First-principles data

r2SCAN+rVV10//rev-vdW-DF2 run on CCCC* dissociation into CCC* and C* on the Co/Si-terminated CoSi(100) surface (remark: not checked against measurements; the surface itself rearranges; the slab's lower magnetic state isn't used) finished: ΔE of reaction with adsorbates at infinite separation = 0.21 eV